Computed values

| crystal | space group | theory | remark | ΔHf [eV atom⁻¹] |
|---|---|---|---|---|
| Al₃Au₄Sn | Im-3m, #229 | r2SCAN meta-GGA | - | -0.03 |
| TaGeSi | Cmmm | r2SCAN meta-GGA | - | -0.24 |
| ZnBe₄SSe₄ | I-4m2, #119 | DFT-LDA | doubtful: it includes the strain energy of another functional's geometry | -0.83 |
| MgHgZn₂Te₄ | P3m1, #156 | HSE06 hybrid DFT | - | -0.62 |